Relaxed structures from a DFT study of these cases:
- C on Ga's site with added H near the interface of Si3N4 on the polar faces of GaN
- C on Ga's site near the interface of Si3N4 on the polar faces of GaN

They can include metastable forms and reference structures, such as a clean host or a free molecule. Learned potentials proposed many of the starting structures, and made any amorphous part.

A periodic cell (CGa74H21N146Si50, charge -1), relaxed in r2SCAN:
292
Lattice="11.4786 0 0 -0.4415 11.4701 0 -0.2932 -0.2245 23.9293" pbc="T T T"
H 7.216 10.279 0.024
N 10.153 1.225 0.448
N 0.025 6.617 0.548
N 9.178 4.397 0.688
N 1.67 0.415 0.834
N 6.984 1.95 0.81
N 3.834 2.703 0.841
N 0.758 3.554 0.836
N 6.129 4.97 0.775
N 2.151 8.842 0.835
N 10.521 9.619 0.788
N 4.295 11.079 0.778
N 3.047 5.761 0.876
N 8.291 7.341 0.928
N 5.251 8.064 0.9
N 7.403 10.386 1.011
Ga 8.731 2.486 1.254
Ga 9.216 10.958 1.322
Ga 3.356 0.886 1.448
Ga 0.391 1.664 1.362
Ga 5.682 3.159 1.414
Ga 10.943 4.859 1.425
Ga 4.742 6.245 1.425
Ga 1.77 7.013 1.375
Ga 10.121 7.822 1.354
Ga 0.821 10.168 1.39
Ga 6.517 0.255 1.455
Ga 2.573 4.067 1.47
Ga 7.84 5.546 1.471
Ga 3.901 9.325 1.491
Ga 6.986 8.598 1.566
N 0.328 1.708 3.339
N 8.774 2.477 3.276
N 10.942 4.802 3.347
N 10.077 7.816 3.317
N 9.191 10.906 3.307
N 6.506 0.165 3.407
N 3.438 0.918 3.402
N 5.625 3.233 3.375
N 2.542 3.97 3.407
N 7.852 5.523 3.388
N 4.792 6.289 3.395
N 1.663 7.062 3.357
N 3.88 9.335 3.412
N 0.779 10.094 3.363
N 6.977 8.583 3.47
Ga 1.647 0.415 4.004
Ga 10.065 1.203 4.004
Ga 6.986 1.967 3.96
Ga 3.868 2.701 4.034
Ga 0.776 3.473 4.005
Ga 9.183 4.239 3.997
Ga 6.08 5 4.033
Ga 2.994 5.774 3.984
Ga -0.083 6.573 4.03
Ga 8.325 7.305 4.035
Ga 2.087 8.835 4.027
Ga 10.498 9.611 3.995
Ga 7.427 10.394 4.027
Ga 5.203 8.057 4.069
Ga 4.309 11.13 4.055
N 6.964 1.947 5.923
N 9.169 4.236 5.948
N 2.977 5.755 5.939
N 1.631 0.398 5.979
N 10.052 1.172 5.968
N 3.851 2.692 5.983
N 0.769 3.454 5.954
N 6.083 4.989 5.973
N -0.11 6.542 5.972
N 8.303 7.301 5.973
N 5.19 8.059 6.003
N 2.078 8.841 5.972
N 10.477 9.59 5.956
N 7.408 10.368 5.982
N 4.289 11.125 5.992
Ga 6.503 0.173 6.592
Ga 3.385 0.915 6.641
Ga 8.719 2.444 6.587
Ga 5.624 3.194 6.59
Ga 2.528 3.978 6.614
Ga 10.947 4.74 6.595
Ga 7.846 5.522 6.607
Ga 4.735 6.253 6.589
Ga 1.675 7.044 6.598
Ga 6.973 8.571 6.619
Ga 3.843 9.336 6.608
Ga 9.175 10.859 6.64
Ga 0.335 1.681 6.654
Ga 10.053 7.821 6.652
Ga 0.744 10.093 6.666
N 6.462 0.167 8.541
N 8.702 2.432 8.531
N 5.594 3.174 8.533
N 10.957 4.718 8.523
N 4.729 6.227 8.521
N 1.693 7.042 8.516
N 3.829 9.321 8.536
N 3.35 0.896 8.597
N 0.332 1.656 8.628
N 2.516 3.959 8.568
N 7.833 5.533 8.556
N 10.05 7.819 8.599
N 6.964 8.56 8.573
N 9.156 10.838 8.603
N 0.709 10.056 8.651
Ga 9.181 4.237 9.099
Ga 6.055 4.955 9.132
Ga 5.156 8.022 9.096
Ga 10.025 1.163 9.215
Ga 6.934 1.939 9.188
Ga 3.821 2.681 9.226
Ga 2.959 5.743 9.213
Ga -0.069 6.53 9.183
Ga 2.079 8.799 9.243
Ga 7.356 10.379 9.161
Ga 4.244 11.094 9.188
Ga 1.615 0.339 9.348
Ga 0.776 3.45 9.284
Ga 8.323 7.309 9.29
Ga 10.428 9.56 9.392
N 9.191 4.264 11.006
N 0.05 6.477 11.012
N 5.115 7.979 11.009
N 6.033 4.876 11.071
N 3.015 5.712 11.148
N 7.22 10.44 11.097
N 4.171 11.054 11.126
N 9.974 1.171 11.152
N 6.934 1.948 11.155
N 3.803 2.652 11.178
N 8.14 7.298 11.233
N 2.154 8.753 11.18
N 1.584 0.239 11.336
N 0.775 3.402 11.287
N 9.973 9.534 11.382
Ga 10.948 4.855 11.636
Ga 7.774 5.426 11.593
Ga 6.788 8.648 11.56
Ga 6.329 0.183 11.718
Ga 8.731 2.537 11.702
Ga 4.77 6.2 11.708
Ga 5.561 3.143 11.767
Ga 1.662 6.971 11.791
Ga 3.892 9.231 11.755
Ga 3.351 0.875 11.903
Ga 0.27 1.591 11.901
Ga 2.552 3.99 11.93
Ga 8.864 11.007 11.897
Ga 1.015 9.887 12.243
C 10.708 8.931 12.349
Si 8.452 7.448 13.071
N 10.177 8.065 13.264
H 0.106 1.446 13.443
N 8.182 5.806 13.439
N 7.007 8.348 13.442
H 3.592 1.062 13.457
N 8.961 2.994 13.542
N 6.082 0.06 13.568
N 10.81 5.316 13.58
N 5.104 6.09 13.591
N 1.481 7.172 13.739
N 4.151 8.651 13.741
N 2.975 4.299 13.794
N 9.007 0.008 13.923
N 5.569 3.127 13.866
H 6.556 3.371 14.024
Si 9.191 4.641 14.045
H 0.023 4.687 14.028
H 4.355 9.595 14.105
N 1.779 9.842 14.088
Si -0.144 6.941 14.21
Si 5.622 7.603 14.172
H 0.457 2.714 14.404
Si 4.581 4.666 14.353
H 9.307 10.961 14.443
Si 2.506 8.322 14.523
Si 5.631 1.373 14.627
Si 6.951 11.204 14.62
Si 8.857 1.753 14.705
N 0.566 3.45 15.107
N 7.287 1.413 15.289
Si 2.198 3.932 15.261
Si 1.01 10.628 15.313
N 1.57 0.847 15.517
N 9.221 4.384 15.712
N 10.768 10.647 15.687
N 8.634 8.1 15.799
N 4.69 0.499 15.94
N 10.131 1.861 15.888
N 3.396 2.774 15.858
N 5.808 7.669 15.882
N 6.596 10.203 15.913
N -0.335 6.889 15.962
Si 10.63 3.499 16.138
N 4.736 4.863 16.084
N 2.9 8.025 16.203
Si -0.065 0.821 16.266
Si 3.06 1.214 16.3
H 9.101 5.199 16.304
N 1.981 5.281 16.388
Si 7.188 8.624 16.382
Si 9.825 7.686 16.845
Si 4.497 7.94 16.899
Si 5.315 10.877 16.925
Si 4.567 3.38 16.991
N 1.391 10.078 16.953
H 6.457 2.106 17.073
Si 0.522 5.815 17.107
Si 3.475 5.435 17.196
Si -0.279 10.226 17.326
N 4.319 9.582 17.546
N 11.092 4.252 17.576
Si 2.594 9.16 17.622
N 5.73 2.403 17.73
H 6.852 6.073 17.805
N 2.632 1.389 17.943
N -0.104 0.354 17.998
N 9.445 6.486 18.044
N 10.423 8.939 17.984
N 4.14 6.712 18.106
N 7.112 8.8 18.135
N 6.901 0.149 18.175
N 3.522 4.041 18.203
H 2.104 0.638 18.36
N 0.654 6.764 18.572
H 8.764 2.168 18.666
Si 7.977 6.032 18.75
Si 2.701 2.768 18.943
Si 7.414 10.375 18.874
Si 10.089 3.921 19.022
Si 5.961 1.297 19.15
N 9.678 2.236 19.108
N 8.383 4.462 19.313
Si 10.599 6.55 19.334
Si 10.393 0.71 19.406
N 2.156 8.854 19.354
N 9.02 10.694 19.504
Si 6.538 8.15 19.69
Si 10.163 9.319 19.653
Si 4.317 6.297 19.827
Si 1.638 7.276 19.942
N 5.013 -0.039 19.953
N 1.316 3.045 19.962
N 3.828 2.332 20.14
N 10.955 5.009 20.052
N 5.457 4.92 20.184
N 7.532 6.88 20.219
N 2.602 5.875 20.277
N 9.935 7.787 20.317
N 4.937 7.943 20.279
N 6.673 9.774 20.314
N 6.435 2.502 20.368
Si 7.138 4.082 20.419
N 2.176 0.332 20.507
Si 1.139 4.671 20.605
N 0.013 9.899 20.637
Si 1.755 10.074 20.591
Si 3.807 0.763 20.792
Si 4.929 3.382 20.767
Si 4.819 9.749 20.802
Si 1.156 1.61 21.047
N 11.013 0.954 21.132
H -0.343 10.713 21.151
Si 8.719 7.381 21.453
H 0.197 8.238 21.533
N 0.731 7.369 21.573
N 3.172 9.885 21.68
Si 7.289 10.1 21.913
N 8.385 0.293 22.141
N 7.378 4.322 22.172
N 0.783 4.83 22.318
N 8.23 8.75 22.32
N 4.538 3.642 22.426
N 9.56 6.029 22.358
N 5.56 10.16 22.408
H 7.583 0.826 22.499
N 4.101 0.946 22.475
Si 9.821 1.264 22.493
N 1.693 2.306 22.538
N 10.131 3.038 22.525
H 5.507 6.129 22.588
Si -0.153 6.239 22.644
Si 8.978 4.402 22.839
Si 3.443 2.408 23.046
Si 0.392 3.353 23.04
Si 5.802 4.728 22.952
Si 4.072 10.83 22.956
H 1.91 8.612 23.742
H 10.145 9.375 23.697
H 7.946 7.263 23.845
H 4.998 7.886 23.809

A periodic cell (CGa74H21N146Si50, charge +1), relaxed in HSE06:
292
Lattice="11.4786 0 0 -0.4415 11.4701 0 -0.2932 -0.2245 23.9293" pbc="T T T"
H 7.258 10.301 0.025
N 10.161 1.234 0.449
N 0.031 6.634 0.536
N 9.185 4.41 0.685
N 6.995 1.968 0.834
N 3.842 2.717 0.841
N 0.764 3.572 0.836
N 6.133 4.985 0.768
N 10.541 9.641 0.804
N 4.31 11.084 0.775
N 1.688 0.437 0.874
N 3.058 5.781 0.903
N 8.308 7.362 0.937
N 5.267 8.08 0.92
N 2.168 8.862 0.853
N 7.421 10.403 1.014
Ga 8.742 2.505 1.259
Ga 9.232 10.977 1.329
Ga 0.404 1.687 1.367
Ga 5.692 3.179 1.419
Ga 10.952 4.88 1.418
Ga 4.755 6.264 1.436
Ga 1.779 7.034 1.376
Ga 10.137 7.844 1.359
Ga 0.843 10.187 1.409
Ga 6.533 0.27 1.457
Ga 3.382 0.903 1.457
Ga 2.583 4.085 1.476
Ga 7.848 5.566 1.465
Ga 3.919 9.34 1.511
Ga 7.003 8.618 1.575
N 0.354 1.753 3.349
N 8.798 2.516 3.286
N 10.964 4.842 3.347
N 10.106 7.854 3.327
N 9.218 10.946 3.312
N 6.536 0.196 3.416
N 3.48 0.955 3.413
N 5.654 3.272 3.384
N 2.566 4.009 3.425
N 7.875 5.558 3.393
N 4.814 6.324 3.414
N 1.687 7.098 3.369
N 3.91 9.367 3.436
N 0.818 10.129 3.383
N 7.005 8.618 3.482
Ga 1.684 0.461 3.991
Ga 10.091 1.245 4
Ga 7.012 2.001 3.959
Ga 3.9 2.742 4.035
Ga 0.797 3.521 4.01
Ga 9.21 4.278 3.997
Ga 6.105 5.038 4.038
Ga 3.018 5.817 3.996
Ga -0.055 6.609 4.03
Ga 8.353 7.341 4.031
Ga 2.12 8.866 4.044
Ga 10.531 9.657 3.985
Ga 7.458 10.43 4.027
Ga 5.235 8.091 4.081
Ga 4.345 11.163 4.067
N 7.003 1.992 5.939
N 10.53 9.663 5.944
N 1.687 0.471 5.97
N 10.09 1.233 5.967
N 3.898 2.756 5.99
N 0.797 3.531 5.977
N 9.21 4.29 5.963
N 6.117 5.046 5.991
N 3.007 5.825 5.977
N -0.077 6.595 5.986
N 8.347 7.353 5.982
N 5.238 8.105 6.027
N 2.125 8.877 6.003
N 7.455 10.412 5.989
N 4.34 11.165 6.015
Ga 6.559 0.212 6.605
Ga 3.444 0.976 6.626
Ga 0.376 1.742 6.627
Ga 8.758 2.497 6.587
Ga 5.672 3.25 6.596
Ga 2.572 4.035 6.604
Ga 10.971 4.809 6.617
Ga 7.884 5.571 6.592
Ga 4.774 6.309 6.613
Ga 1.688 7.095 6.63
Ga 10.104 7.905 6.609
Ga 7.018 8.624 6.615
Ga 3.894 9.378 6.625
Ga 0.804 10.168 6.638
Ga 9.221 10.921 6.629
N 8.748 2.502 8.543
N 6.549 0.192 8.572
N 3.451 0.981 8.584
N 0.385 1.748 8.604
N 5.667 3.251 8.554
N 2.569 4.035 8.568
N 10.971 4.828 8.602
N 7.882 5.597 8.558
N 4.764 6.299 8.57
N 1.651 7.096 8.611
N 10.112 7.96 8.56
N 7.034 8.605 8.599
N 3.896 9.354 8.571
N 0.816 10.171 8.605
N 9.221 10.921 8.584
Ga 9.183 4.287 9.138
Ga 10.084 1.236 9.198
Ga 6.984 1.98 9.188
Ga 3.893 2.764 9.215
Ga 0.827 3.529 9.234
Ga 6.112 5.032 9.155
Ga 2.982 5.814 9.208
Ga -0.143 6.651 9.185
Ga 8.412 7.364 9.167
Ga 5.242 8.085 9.152
Ga 2.123 8.886 9.224
Ga 7.461 10.412 9.195
Ga 4.317 11.148 9.177
Ga 1.709 0.461 9.29
Ga 10.556 9.718 9.391
N 10.055 1.274 11.134
N 9.157 4.306 11.07
N 6.118 5.008 11.114
N 5.306 8.039 11.091
N 4.281 11.09 11.116
N 6.97 1.956 11.159
N 3.887 2.791 11.174
N 0.815 3.564 11.232
N 2.921 5.846 11.159
N 11.068 6.761 11.225
N 8.674 7.336 11.196
N 2.136 8.849 11.181
N 7.459 10.39 11.168
N 1.748 0.473 11.272
N 10.59 9.842 11.333
Ga 6.482 0.143 11.716
Ga 8.746 2.523 11.713
Ga 10.9 4.785 11.678
Ga 4.753 6.267 11.71
Ga 7.063 8.61 11.719
Ga 3.941 9.28 11.743
Ga 0.348 1.711 11.839
Ga 5.653 3.215 11.785
Ga 7.839 5.529 11.757
Ga 1.602 7.125 11.826
Ga 3.506 0.981 11.858
Ga 2.586 4.072 11.93
C 9.925 7.323 11.856
Ga 9.186 10.993 11.853
Ga 0.882 10.13 11.99
N 9.935 7.545 13.209
H 0.202 1.55 13.384
N 6.1 -0.016 13.543
H 3.83 1.147 13.453
N 8.929 2.92 13.562
N 10.789 5.119 13.595
N 4.986 6.077 13.597
N 6.956 8.226 13.56
N 8.045 5.703 13.664
N 1.395 7.12 13.726
N 4.052 8.663 13.733
N 2.932 4.262 13.8
N 5.566 3.126 13.863
N 9.017 -0.005 13.953
H -0.04 4.441 14.035
N 1.564 9.794 13.957
H 6.532 3.369 14.104
Si 9.131 4.514 14.116
Si 8.332 7.352 14.081
H 4.265 9.597 14.115
Si -0.187 6.738 14.192
Si 5.463 7.581 14.187
Si 4.536 4.622 14.359
H 0.459 2.617 14.48
Si 2.383 8.339 14.485
H 9.313 10.969 14.499
Si 5.565 1.313 14.56
Si 6.95 11.189 14.618
Si 8.826 1.69 14.73
N 0.551 3.372 15.164
N 7.232 1.371 15.276
Si 2.173 3.887 15.274
Si 0.911 10.585 15.251
N 1.524 0.792 15.502
N 8.524 7.901 15.737
N 10.687 10.622 15.667
N 3.368 2.725 15.841
N 9.201 4.293 15.772
N 4.646 0.441 15.896
N 10.099 1.811 15.914
N -0.419 6.788 15.926
N 5.715 7.629 15.888
N 6.585 10.163 15.903
N 4.692 4.818 16.083
Si 10.616 3.427 16.188
N 2.818 8.023 16.157
Si -0.096 0.781 16.275
Si 3.02 1.164 16.284
H 9.053 5.08 16.388
N 1.941 5.25 16.381
Si 7.058 8.59 16.395
Si 9.807 7.587 16.855
Si 4.394 7.91 16.892
N 1.305 10.013 16.888
Si 5.273 10.854 16.908
H 6.4 2.034 17.049
Si 4.527 3.328 16.983
Si 0.483 5.745 17.123
Si 3.434 5.383 17.196
Si -0.346 10.184 17.293
N 4.259 9.555 17.511
N 11.073 4.216 17.603
Si 2.526 9.147 17.594
N 5.679 2.337 17.708
H 6.809 6.028 17.819
N 2.585 1.35 17.924
N 10.299 8.901 17.905
N -0.133 0.298 17.993
N 9.392 6.428 18.035
N 4.065 6.686 18.087
N 7.117 8.752 18.114
N 6.844 0.106 18.156
N 3.486 3.994 18.192
H 2.049 0.606 18.344
N 0.594 6.756 18.537
H 8.737 2.142 18.711
Si 7.93 5.98 18.772
Si 2.673 2.72 18.942
Si 7.376 10.351 18.854
Si 10.071 3.884 19.05
Si 5.903 1.268 19.143
N 9.67 2.203 19.104
N 8.366 4.424 19.329
Si 10.563 6.511 19.335
N 2.115 8.835 19.319
Si 10.377 0.675 19.414
N 8.983 10.665 19.475
Si 10.106 9.287 19.615
Si 6.509 8.114 19.691
Si 4.278 6.268 19.812
N 4.982 -0.074 19.942
Si 1.596 7.258 19.913
N 1.3 3.024 19.967
N 3.822 2.283 20.116
N 10.94 4.987 20.055
N 5.425 4.895 20.166
N 2.556 5.855 20.244
N 7.502 6.847 20.22
N 4.902 7.917 20.244
N 6.406 2.476 20.35
N 9.889 7.762 20.283
N 6.647 9.74 20.289
Si 7.114 4.046 20.432
N 2.143 0.312 20.502
Si 1.128 4.654 20.607
N -0.024 9.881 20.554
Si 1.724 10.055 20.564
Si 3.779 0.721 20.798
Si 4.903 3.354 20.755
Si 4.789 9.731 20.786
N 10.995 0.924 21.134
Si 1.135 1.593 21.056
H -0.384 10.689 21.076
N 0.689 7.355 21.522
Si 8.694 7.358 21.45
H 0.144 8.214 21.473
N 3.148 9.881 21.653
Si 7.268 10.079 21.896
N 8.378 0.265 22.144
N 7.365 4.3 22.17
N 0.773 4.825 22.313
N 9.547 6.02 22.349
N 8.204 8.728 22.3
N 4.525 3.622 22.413
N 5.539 10.138 22.382
H 7.572 0.807 22.471
N 4.079 0.929 22.473
Si 9.811 1.249 22.506
N 1.679 2.297 22.539
N 10.124 3.026 22.523
H 5.487 6.11 22.562
Si -0.168 6.231 22.634
Si 8.971 4.391 22.837
Si 5.788 4.715 22.944
Si 3.433 2.398 23.048
Si 0.383 3.349 23.042
Si 4.062 10.818 22.951
H 10.185 9.403 23.714
H 5.013 7.906 23.831
H 1.933 8.642 23.763
H 7.965 7.293 23.856

A periodic cell (CGa74H21N146Si50, charge +1), relaxed in HSE06:
292
Lattice="11.4786 0 0 -0.4415 11.4701 0 -0.2932 -0.2245 23.9293" pbc="T T T"
H 7.246 10.303 0.025
N 10.16 1.232 0.45
N 0.03 6.629 0.536
N 9.184 4.405 0.685
N 6.994 1.964 0.838
N 3.841 2.712 0.843
N 0.764 3.567 0.836
N 6.132 4.979 0.77
N 10.537 9.636 0.803
N 4.307 11.082 0.776
N 1.685 0.432 0.875
N 3.056 5.772 0.903
N 8.305 7.355 0.936
N 5.263 8.074 0.917
N 2.165 8.857 0.851
N 7.417 10.399 1.014
Ga 8.741 2.5 1.261
Ga 9.228 10.973 1.325
Ga 0.402 1.682 1.368
Ga 5.69 3.173 1.421
Ga 10.951 4.872 1.416
Ga 4.754 6.257 1.435
Ga 1.778 7.027 1.373
Ga 10.134 7.837 1.354
Ga 0.84 10.181 1.407
Ga 6.53 0.266 1.46
Ga 3.378 0.898 1.458
Ga 2.581 4.077 1.478
Ga 7.846 5.558 1.465
Ga 3.916 9.336 1.508
Ga 6.999 8.613 1.57
N 8.796 2.505 3.291
N 10.961 4.827 3.345
N 10.102 7.841 3.323
N 9.213 10.936 3.312
N 6.531 0.188 3.42
N 3.473 0.944 3.417
N 0.35 1.74 3.354
N 5.649 3.259 3.388
N 2.563 3.996 3.427
N 7.872 5.542 3.391
N 4.813 6.312 3.412
N 1.687 7.087 3.365
N 3.905 9.359 3.433
N 0.813 10.119 3.382
N 6.999 8.61 3.477
Ga 1.678 0.448 3.995
Ga 10.087 1.232 4.006
Ga 7.009 1.992 3.965
Ga 3.896 2.729 4.04
Ga 0.794 3.507 4.013
Ga 9.208 4.266 4.001
Ga 6.102 5.025 4.04
Ga 3.017 5.803 3.993
Ga -0.055 6.593 4.018
Ga 8.344 7.328 4.02
Ga 2.116 8.855 4.04
Ga 10.525 9.645 3.978
Ga 7.453 10.421 4.025
Ga 5.229 8.08 4.075
Ga 4.339 11.154 4.069
N 7.001 1.981 5.948
N 10.521 9.641 5.941
N 1.676 0.449 5.981
N 10.085 1.211 5.979
N 3.893 2.736 5.997
N 0.793 3.509 5.981
N 9.208 4.274 5.97
N 6.114 5.029 5.991
N 3.007 5.804 5.972
N -0.072 6.572 5.97
N 8.332 7.334 5.966
N 5.228 8.09 6.019
N 2.119 8.864 6
N 7.449 10.4 5.989
N 4.334 11.154 6.018
Ga 6.552 0.202 6.606
Ga 3.434 0.957 6.635
Ga 0.37 1.726 6.638
Ga 8.757 2.481 6.599
Ga 5.666 3.236 6.604
Ga 2.567 4.017 6.61
Ga 10.973 4.794 6.62
Ga 7.879 5.556 6.595
Ga 4.772 6.292 6.61
Ga 1.69 7.076 6.621
Ga 10.095 7.868 6.57
Ga 7.008 8.609 6.605
Ga 3.889 9.364 6.621
Ga 0.792 10.142 6.635
Ga 9.214 10.896 6.629
N 10.096 7.892 8.505
N 6.539 0.184 8.574
N 3.423 0.952 8.599
N 0.373 1.726 8.622
N 8.758 2.476 8.563
N 5.658 3.234 8.563
N 2.563 4.011 8.573
N 10.981 4.817 8.601
N 7.882 5.584 8.56
N 4.767 6.28 8.564
N 1.668 7.079 8.59
N 7.018 8.599 8.577
N 3.889 9.343 8.566
N 0.781 10.125 8.626
N 9.22 10.873 8.607
Ga 9.193 4.28 9.138
Ga 5.233 8.067 9.144
Ga 10.082 1.194 9.215
Ga 6.982 1.971 9.195
Ga 3.882 2.74 9.226
Ga 6.116 5.018 9.168
Ga 2.989 5.792 9.205
Ga -0.119 6.644 9.191
Ga 8.393 7.364 9.173
Ga 2.128 8.858 9.224
Ga 7.435 10.395 9.197
Ga 4.307 11.133 9.183
Ga 1.677 0.422 9.295
Ga 0.82 3.516 9.254
Ga 10.518 9.593 9.31
N 9.185 4.306 11.062
N 6.157 5.012 11.123
N 5.298 8.025 11.08
N 4.264 11.081 11.12
N 10.062 1.145 11.168
N 6.982 1.959 11.163
N 3.872 2.749 11.185
N 0.788 3.569 11.25
N 2.941 5.821 11.153
N -0.334 6.868 11.19
N 8.67 7.465 11.167
N 2.16 8.828 11.178
N 7.41 10.392 11.166
N 1.643 0.361 11.283
N 10.443 9.334 11.397
Ga 6.455 0.161 11.722
Ga 8.771 2.512 11.709
Ga 10.903 4.911 11.659
Ga 7.917 5.618 11.725
Ga 4.772 6.25 11.711
Ga 7.055 8.591 11.698
Ga 3.956 9.267 11.748
Ga 5.656 3.217 11.781
Ga 1.615 7.096 11.809
C 10.056 7.837 11.771
Ga 3.447 0.93 11.873
Ga 0.328 1.707 11.866
Ga 2.581 4.056 11.934
Ga 9.106 10.893 11.914
Ga 0.899 10.011 12.046
N 9.984 7.756 13.269
H 3.67 1.08 13.446
H 0.216 1.545 13.41
N 8.955 2.938 13.548
N 6.103 0.028 13.555
N 10.791 5.19 13.58
N 8.091 5.765 13.633
N 5.007 6.085 13.599
N 6.97 8.262 13.557
N 1.406 7.124 13.716
N 4.062 8.667 13.733
N 2.946 4.275 13.798
N 9.031 -0.027 13.947
N 5.573 3.125 13.875
H -0.017 4.53 14.008
Si 8.398 7.423 14.048
N 1.553 9.784 13.962
H 6.542 3.382 14.091
Si 9.151 4.556 14.085
H 4.269 9.598 14.123
Si -0.216 6.833 14.165
Si 5.492 7.59 14.185
Si 4.545 4.636 14.364
H 0.459 2.656 14.453
Si 2.393 8.322 14.482
H 9.32 10.962 14.522
Si 5.62 1.346 14.604
Si 6.958 11.19 14.619
Si 8.854 1.71 14.72
N 0.555 3.404 15.143
N 7.276 1.378 15.289
Si 2.177 3.91 15.269
Si 0.913 10.594 15.256
N 1.539 0.8 15.501
N 9.204 4.312 15.743
N 8.527 7.923 15.74
N 10.691 10.644 15.669
N 3.37 2.745 15.843
N 4.668 0.471 15.904
N 10.119 1.83 15.902
N -0.41 6.826 15.92
N 5.722 7.641 15.888
N 6.587 10.175 15.907
N 4.698 4.834 16.087
Si 10.622 3.456 16.166
N 2.825 8.033 16.157
Si -0.079 0.802 16.278
Si 3.032 1.183 16.281
H 9.05 5.099 16.359
N 1.946 5.268 16.379
Si 7.067 8.597 16.394
Si 9.81 7.607 16.849
Si 4.402 7.922 16.89
N 1.306 10.02 16.886
Si 5.28 10.865 16.915
Si 4.53 3.346 16.987
H 6.42 2.066 17.07
Si 0.483 5.775 17.105
Si 3.434 5.398 17.198
Si -0.345 10.2 17.295
N 4.26 9.569 17.508
N 11.072 4.237 17.587
Si 2.528 9.155 17.593
N 5.685 2.359 17.716
H 6.811 6.042 17.816
N 2.596 1.36 17.922
N 10.301 8.919 17.91
N -0.125 0.315 17.994
N 9.396 6.444 18.031
N 4.069 6.7 18.088
N 7.117 8.765 18.115
N 6.847 0.12 18.16
N 3.487 4.008 18.196
H 2.071 0.612 18.345
N 0.598 6.771 18.534
H 8.737 2.156 18.719
Si 7.935 5.993 18.766
Si 2.678 2.73 18.942
Si 7.38 10.363 18.856
Si 10.075 3.899 19.035
Si 5.904 1.28 19.148
N 9.676 2.218 19.098
N 8.368 4.435 19.324
Si 10.567 6.524 19.329
N 2.119 8.845 19.319
Si 10.38 0.689 19.413
N 8.987 10.68 19.476
Si 10.109 9.299 19.617
Si 6.513 8.123 19.69
Si 4.28 6.278 19.812
N 4.987 -0.067 19.945
Si 1.597 7.266 19.91
N 1.305 3.031 19.965
N 10.944 4.997 20.046
N 3.83 2.29 20.114
N 5.427 4.903 20.17
N 2.558 5.864 20.243
N 7.505 6.855 20.218
N 4.906 7.926 20.245
N 9.893 7.771 20.283
N 6.651 9.749 20.291
N 6.412 2.486 20.354
Si 7.117 4.059 20.428
N 2.147 0.319 20.499
Si 1.129 4.662 20.602
N -0.02 9.889 20.559
Si 1.727 10.062 20.564
Si 3.782 0.728 20.799
Si 4.907 3.362 20.758
Si 4.792 9.738 20.787
N 10.998 0.933 21.133
Si 1.139 1.6 21.053
H -0.379 10.699 21.08
Si 8.697 7.365 21.448
N 0.691 7.36 21.523
H 0.145 8.218 21.475
N 3.151 9.886 21.654
Si 7.271 10.084 21.898
N 8.38 0.27 22.144
N 7.367 4.307 22.169
N 0.773 4.828 22.311
N 9.548 6.023 22.347
N 8.207 8.733 22.302
N 4.526 3.626 22.416
N 5.541 10.143 22.384
H 7.574 0.812 22.471
N 4.081 0.932 22.474
Si 9.812 1.253 22.504
N 1.682 2.3 22.538
N 10.126 3.029 22.524
H 5.488 6.113 22.57
Si -0.167 6.233 22.631
Si 8.972 4.394 22.836
Si 5.789 4.717 22.946
Si 3.434 2.4 23.049
Si 0.384 3.351 23.04
Si 4.063 10.82 22.951
H 10.18 9.398 23.713
H 5.006 7.898 23.829
H 1.929 8.638 23.76
H 7.961 7.282 23.855
